Calculated properties

| Formula | Case | Method | Remark | Result |
|---|---|---|---|---|
| the reaction Cu(dmap)2* → Cu(dmap)* + dmap* on Al-terminated θ-CuAl2(001) precovered with 3.8 CH3 per nm² | 1.83 nm² cell, dmap: 1-dimethylamino-2-propoxide | harmonic transition-state theory on r²SCAN+rVV10//rev-vdW-DF2 | the same calculation in rev-vdW-DF2 missed its lab check on clean surfaces' barriers; the surface itself rearranges; the layer rearranges into a higher form than its reference, and a lower one may exist; the saddle has no imaginary mode on a rigid slab; the search may have missed a lower arrangement of the layer; may be too fast, as any rise to the separated fragments isn't counted | log10 of the forward rate coefficient in s⁻¹ at 200 °C 12.2; log10 of the forward rate coefficient in s⁻¹ at 300 °C 12.3; log10 of the forward rate coefficient in s⁻¹ at 400 °C 12.3 |
| reaction SiCl2OH* → SiCl2* + OH* on Mo/Si-terminated tetragonal MoSi2(110) | - | harmonic transition-state theory on RPBE//rev-vdW-DF2 | - | log10 of the forward rate coefficient in s⁻¹ at 200 °C 7.1; log10 of the forward rate coefficient in s⁻¹ at 300 °C 8.0; log10 of the forward rate coefficient in s⁻¹ at 400 °C 8.6; 300 °C reverse rate constant per site at unit coverages, log10(k/s⁻¹) 11.3 |
| the reaction CCHCCHCHCHCO* → CHCHCHCCHC* + CO* on Rh(111) | - | harmonic transition-state theory on RPBE//rev-vdW-DF2 | - | log10 of the forward rate coefficient in s⁻¹ at 200 °C 8.6; log10 of the forward rate coefficient in s⁻¹ at 300 °C 9.5; log10 of the forward rate coefficient in s⁻¹ at 400 °C 10.2; 300 °C reverse rate constant per site at unit coverages, log10(k/s⁻¹) 2.5 |
| the reaction SiClI2* → SiClI* + I* on Si-terminated TaSi2(10-12) | - | harmonic transition-state theory on RPBE//rev-vdW-DF2 | - | log10 of the forward rate coefficient in s⁻¹ at 200 °C 11.4; log10 of the forward rate coefficient in s⁻¹ at 300 °C 11.6; log10 of the forward rate coefficient in s⁻¹ at 400 °C 11.8 |
| formation of cyclo[CH(Si)CHCHCHCH]* and H* from cyclo[CH(SiH)CHCHCHCH]* on the NiSi(111) facet with Ni/Si termination | - | harmonic transition-state theory on RPBE//rev-vdW-DF2 | the saddle is mainly another motion than the bond's breaking | log10 of the forward rate coefficient in s⁻¹ at 200 °C 8.6; log10 of the forward rate coefficient in s⁻¹ at 300 °C 9.6; log10 of the forward rate coefficient in s⁻¹ at 400 °C 10.3; 300 °C reverse rate constant per site at unit coverages, log10(k/s⁻¹) 2.4 |
| the reaction Ru(Me-amd)2(CO)2* + O* → Ru(CH3NC(CH3)NCH2)(Me-amd)(CO)2* + OH* on Ru(0001) | Me-amd: N,N'-dimethylacetamidinate | harmonic transition-state theory on optB88-vdW//rev-vdW-DF2 | the same calculation in rev-vdW-DF2 missed its lab check on barriers | log₁₀(k1/s⁻¹), forward step, per site with θ = 1 for each adsorbed reactant, T = 200 °C -3.3; log₁₀(k1/s⁻¹), forward step, per site with θ = 1 for each adsorbed reactant, T = 300 °C -0.4; log₁₀(k1/s⁻¹), forward step, per site with θ = 1 for each adsorbed reactant, T = 400 °C 1.7; 300 °C reverse rate constant per site at unit coverages, log10(k/s⁻¹) -6.5 |
| reaction Al(N(CH3)2)(iPr-amd)* → Al(iPr-amd)* + N(CH3)2* on Al/Ni-terminated NiAl(110) | iPr-amd: N,N'-diisopropylacetamidinate | harmonic transition-state theory on r²SCAN+rVV10//rev-vdW-DF2 | the same calculation in rev-vdW-DF2 missed its lab check on barriers; the saddle has no imaginary mode on a rigid slab; the saddle is mainly another motion than the bond's breaking | log10 of the forward rate coefficient in s⁻¹ at 200 °C 2.5; log10 of the forward rate coefficient in s⁻¹ at 300 °C 4.4; log10 of the forward rate coefficient in s⁻¹ at 400 °C 5.7; 300 °C reverse rate constant per site at unit coverages, log10(k/s⁻¹) 9.2 |
| *CH3C(CH)N + *O → *CH3C(C)N + *OH on Co(0001) | - | harmonic transition-state theory on rev-vdW-DF2 | this method missed its lab check on barriers | log₁₀(k1/s⁻¹), forward step, per site with θ = 1 for each adsorbed reactant, T = 200 °C 1.5; log₁₀(k1/s⁻¹), forward step, per site with θ = 1 for each adsorbed reactant, T = 300 °C 3.5; log₁₀(k1/s⁻¹), forward step, per site with θ = 1 for each adsorbed reactant, T = 400 °C 5.0; 300 °C reverse rate constant per site at unit coverages, log10(k/s⁻¹) 6.5 |
| IrH(PF3)(ads) → IrH(ads) + PF3(ads) on IrSi(011) with Si termination, axes b < a < c | - | harmonic transition-state theory on r²SCAN+rVV10//rev-vdW-DF2 | the same calculation in rev-vdW-DF2 missed its lab check on barriers; a much lower path may exist; only an estimate, as no saddle converged | log10 of the forward rate coefficient in s⁻¹ at 200 °C -9.2; log10 of the forward rate coefficient in s⁻¹ at 300 °C -5.4; log10 of the forward rate coefficient in s⁻¹ at 400 °C -2.7; 300 °C reverse rate constant per site at unit coverages, log10(k/s⁻¹) 4.2 |
| decomposition SiCl3I* → SiCl3* + I* over Ni-terminated δ-Ni2Si(100), indexed with b < a < c | - | harmonic transition-state theory on optB88-vdW//rev-vdW-DF2 | the same calculation in rev-vdW-DF2 missed its lab check on barriers | log10 of the forward rate coefficient in s⁻¹ at 200 °C 8.9; log10 of the forward rate coefficient in s⁻¹ at 300 °C 9.6; log10 of the forward rate coefficient in s⁻¹ at 400 °C 10.2; 300 °C reverse rate constant per site at unit coverages, log10(k/s⁻¹) -4.4; base-10 logarithm of the reactive sticking coefficient at 300 °C 0.0 |
| CF3C(O)CC(O)CF2O* dissociation to CF2C(O)CC(CF3)O* + O* at the (111) surface of copper | - | harmonic transition-state theory on r²SCAN+rVV10//rev-vdW-DF2 | the same calculation in rev-vdW-DF2 missed its lab check on barriers | log10 of the forward rate coefficient in s⁻¹ at 200 °C -3.5; log10 of the forward rate coefficient in s⁻¹ at 300 °C -0.6; log10 of the forward rate coefficient in s⁻¹ at 400 °C 1.5; 300 °C reverse rate constant per site at unit coverages, log10(k/s⁻¹) 8.9 |
| NH3(ads) → NH2(ads) + H(ads) on Mo(110) at a NH precoverage of 12.5 nm⁻² | A = 1.12 nm² | harmonic transition-state theory on optB88-vdW//rev-vdW-DF2 | the same calculation in rev-vdW-DF2 missed its lab check on clean surfaces' barriers | log10 of the forward rate coefficient in s⁻¹ at 200 °C 3.6; log10 of the forward rate coefficient in s⁻¹ at 300 °C 5.2; log10 of the forward rate coefficient in s⁻¹ at 400 °C 6.4; 300 °C reverse rate constant per site at unit coverages, log10(k/s⁻¹) 1.5; log10(sr) at 300 °C, with sr the reactive sticking coefficient without blocking by the layer -6.3 |